DFT results

Calculations on gallium phosphide (110)/barium sulfide (100) with r2SCAN+rVV10 yield an ideal work of separation of 0.383 J/m2, a minimum interfacial distance of 2.35 Å and an interface dipole of 1.21 eV.

With r2SCAN+rVV10, we obtain for cobalt monosilicide (100)/bismuth trifluoride (010) (remark: this method failed a lab check: work of separation) an ideal work of separation of 0.828 J/m2.